At the r2SCAN+rVV10 level, tetragonal Bi$_{2}$RhSr in P4/nmm (remark: the magnetic order is undecided) shows an energetic preference for ferromagnetism over the lowest-lying alternative ordering of 0.0 meV per magnetic atom. According to r2SCAN, monoclinic Ca$_{2}$O$_{6}$RuTi in P2$_{1}$/c (remark: the magnetic order is undecided) has an energetic preference for ferromagnetism over the lowest-lying alternative ordering of 0.0 meV per magnetic atom. According to r2SCAN, tetragonal Co$_{2}$FeMn in P4/mmm has an energetic preference for ferromagnetism over the lowest-lying alternative ordering of 191.4 meV per magnetic atom. According to r2SCAN, wurtzite CoO in P63mc has an energetic preference for ferromagnetism over the lowest-lying alternative ordering of -85.4 meV per magnetic atom.